## SrCa2Au3 (space group P4/mmm), (110) surface, 10.3 Å film
hybrid DFT (HSE06) results
theoretical band gap: 0.0 eV

## Ir2Rh7(11-20) slab (space group P-31m), film thickness 9.3 Å
r2SCAN-L results
theoretical band gap: 0.0 eV

## TiPtNiZn(100) slab (space group I-4m2), film thickness 7.6 Å
hybrid DFT (HSE06) results
theoretical band gap: 0.0 eV

## Ga5AlN3Sb3(010) slab (space group Cm), film thickness 11.1 Å
hybrid DFT (HSE06) results
theoretical band gap: 1.4 eV